According to r2SCAN+D3(BJ), AlIn2GaSe2S2 (Cm) (remark: doubtful: the cell and its end members may not have kept one structure) has an energy of mixing from In3GaSe2S2 and Al3GaSe2S2 in the Cm structure of -11.18 meV/atom.
According to rev-vdW-DF2, monoclinic GaInAl2Se2S2 (Cm, #8) (remark: doubtful: the cell and its end members may not have kept one structure) has an energy of mixing from In3GaSe2S2 and Al3GaSe2S2 in the Cm structure of -6.198 meV/atom.